DFT-r2SCAN predicts that C40 vanadium disilicide (-2.4% uniaxial strain parallel to [112̄0]) has an electronic DOS in a window of about ±0.2 eV centered on the Fermi energy of 0.549 states/eV per atom and a uniaxial tensile stress (negative in compression) of -10.00 GPa.

DFT-PBEsol predicts that Hf3Zr2N5 (C2/m) (+3% biaxial strain in the (001) plane) has an electronic DOS in a window of about ±0.2 eV centered on the Fermi energy of 0.336 states/eV per atom.